Computed values

Formula  Space group  System  Theory  Remark  Result
(100)-oriented ordered Sr0.2Ca0.8S surface  C2/m  5.8 Å thick  r²SCAN  -  E_surf 1.4 J/m2
(11-20)-oriented KCrOsO6 surface  P312  5.1 Å thick  PBEsol  not the ground state  electron affinity 4.7 eV
CsRbNa2Zn2S4  C2  -  SOGGA  -  enthalpy of formation -1.0 eV atom⁻¹
ordered CdS0.25Se0.75  Amm2  -  r²SCAN  -  B0 54 GPa
(010)-oriented Cu2GeS2Se surface  Imm2  22.4 Å thick  GAM  -  ionization potential (IP) 4.6 eV
(110)-oriented Rh8Sn surface  I4/mmm  11.5 Å thick  optB86b-vdW  doubtful: it includes the strain energy of another functional's geometry  E_surf 2.8 J/m2
TaMoCo5Pt  P1  -  PBEsol  -  electronic DOS in a window of about ±0.4 eV centered on the Fermi energy 0.837 states/eV per atom; spin polarization P close to the Fermi level -9.20 %; largest single-site spin moment (m_max) 0.524 μB
Mg3PdGa  Pmmn  -  rev-vdW-DF2  -  electronic DOS in a window of about ±0.4 eV centered on the Fermi energy 0.343 states/eV per atom
Ga2Si2O7  C2/m  (110) surface, 14.5 Å film  PBEsol  -  calculated bandgap energy 3.0 eV
LiBC  P-6m2  -  GAM  -  average volume per atom 8 A^3/atom
NiAl3  Pnma  Mn-on-Ni substitution, substitution level 1/8  PBEsol  -  electronic DOS in a window of about ±0.4 eV centered on the Fermi energy 0.358 states/eV per atom
RhNi3Si2  Pmc21  -  LDA  doubtful: it includes the strain energy of another functional's geometry  enthalpy of formation -0.7 eV atom⁻¹
AgSnSiAs3  P1  -  PET-MAD-S 1.6 (machine-learned potential)  -  enthalpy of formation 0.0 eV atom⁻¹
(110)-oriented TaMnFeSn surface  F-43m  6.4 Å thick  r²SCAN  -  E_surf 1.4 J/m2
Fe3S  I-4  -  GAM  -  electronic DOS in a window of about ±0.4 eV centered on the Fermi energy 0.824 states/eV per atom; spin polarization P close to the Fermi level -40.98 %; largest single-site spin moment (m_max) 2.629 μB
Pt3NiSe8  R-3m  Co-on-Pt substitution, substitution level 1/12  r2SCAN+rVV10  -  electronic DOS in a window of about ±0.4 eV centered on the Fermi energy 0.226 states/eV per atom
BaCuSi  P213  neutral Cu-on-Si antisite, 24-atom simulation cell  rev-vdW-DF2  -  electronic DOS in a window of about ±0.4 eV centered on the Fermi energy 0.472 states/eV per atom
Mg2ZnN2  I4/mmm  (110) surface, 8.8 Å film  HSE06  -  calculated bandgap energy 1.8 eV
TaCo5Al4  P4/mmm  (110) surface, 7.9 Å film  BLYP  doubtful: it includes the strain energy of another functional's geometry  E_surf 1.7 J/m2
Sc2Ge2Te5  Cm  (010) surface, 5.8 Å film  HSE06  -  calculated bandgap energy 2.0 eV
InGaZnO4  R3m  Mg-on-Ga substitution, substitution level 1/4  mBEEF  -  cell spin magnetic moment 1 μB; largest single-site spin moment (m_max) 0.162 μB
(11-20)-oriented W2MoN3 surface  P-6m2  4.3 Å thick  PBEsol  -  E_surf 2.3 J/m2
BaSrCuSi2O7  P21  -  r²SCAN  -  speed of sound (shear waves, polycrystal) 3.201 km/s; Debye temperature from elastic wave velocities 436.0 K
W  Pm-3n  Ag substituting for W (14-fold site), 6.25% Ag  OFR2  -  electronic DOS in a window of about ±0.4 eV centered on the Fermi energy 0.519 states/eV per atom
(111)-oriented AuCu3-type YbIn3 surface  -  7.9 Å thick  r2SCAN+SOC  -  electronic DOS in a window of about ±0.2 eV centered on the Fermi energy 2.224 states/eV per atom
TaNbW2  P4/mmm  Ti substituting for Ta, 1 in 8  PBEsol  -  ΔE_sub 0.3 eV
HfSeTe  C2/m  neutral vacant Te site, 36-atom simulation cell, with respect to the elemental phases  rVV10  -  ΔEf 2.6 eV
Nb5Co6Pt  Immm  -  PBEsol  -  electronic DOS in a window of about ±0.4 eV centered on the Fermi energy 1.096 states/eV per atom
(110)-oriented Mg3AuZn2 surface  P4/mmm  4.7 Å thick  HSE06  doubtful: it includes the strain energy of another functional's geometry  E_surf 0.7 J/m2
(001)-oriented Au2Cu surface  I4/mmm  11.0 Å thick  r²SCAN  -  mean nearest-neighbor separation 2.674 Å; vertical distance between the film's topmost and bottommost nuclei 9.321 Å; smallest interatomic separation 2.664 Å
NiF5  C2/c  -  HSE06+D3(BJ)  -  net spin moment 0.2 μB per atom
(0001)-oriented NiGeO3 surface  R-3  13.6 Å thick  r²SCAN  -  largest single-site spin moment (m_max) 1.682 μB